First-principles data

At the r2SCAN+rVV10 level, C₄H₁₂N₂S₂Zn (space group C2/c) shows an elastic tensor component C11 of 20.4 GPa, an elastic tensor component C12 of 10.8 GPa, an elastic tensor component C13 of 5.0 GPa, an elastic tensor component C22 of 21.0 GPa, an elastic tensor component C23 of 7.3 GPa and an elastic tensor component C33 of 18.5 GPa.

According to r2SCAN+rVV10 shifted to the HSE06 gap, Sr₂CaBi₂ (space group P-3m1) has a refractive index for 589 nm light polarised normal to the c axis of 3.83 and a refractive index along the c axis at 589 nm of 3.90.

According to r²SCAN, Eu₃TaO₆ (space group R-3) has a Eu 5d projected DOS at the Fermi level (states/eV per Eu atom) of 0.039, a Eu 4f projected DOS at the Fermi level (states/eV per Eu atom) of 3.64, a Ta 5d projected DOS at the Fermi level (states/eV per Ta atom) of 0.035 and an O 2p projected DOS at the Fermi level (states/eV per O atom) of 0.059.

At the r²SCAN level, Ni₅Cu₃ (space group R-3m) shows a logarithmic derivative of the magnetic moment with respect to volume of 1.34 and a bulk modulus B of 199 GPa.

According to r2SCAN+rVV10, C₁₃H₁₂N₄O₂ (space group P2₁/m) has a mh* (∥ b) of 2.7 m0, a hole effective mass at 3° from the normal to the bc plane of 3.6 m0 and a mh at 3° to [001] of 24 m0.

At the r2SCAN+U level, MnPtAsO₆ (space group C2/c) shows a resistivity × MFP, worst axis of 717 ×10⁻¹⁶ Ω m² and a spin polarization of the current of 100 %.

According to r²SCAN, CrPd₆Cu₅ (space group Cmmm) has a Cr 3d projected DOS at the Fermi level (states/eV per Cr atom) of 1.56, a Pd 4d projected DOS at the Fermi level (states/eV per Pd atom) of 0.30 and a Cu 3d projected DOS at the Fermi level (states/eV per Cu atom) of 0.18.

According to r2SCAN+rVV10, C19H16BrOP (space group P21) has an energy offset between the first and second valence bands of 0.00 eV.